## H3PO4-mediated Si–O bond scission in the SiO2 model cluster Si(OH)2F-OSi(OH)3 in water, 2 additional explicit water molecules, 1 M etchant, associative mechanism
ωB97M-V/C-PCM//B3LYP-D4 results
remark: this method missed its lab check
effective activation Gibbs energy at 25 °C (maximum rise above the lowest preceding minimum, reactants included): 56.1 kJ mol⁻¹
base-10 logarithm of the per-bond Eyring rate in s⁻¹ at 25 °C and an etchant concentration of 1 mol L⁻¹: 3.0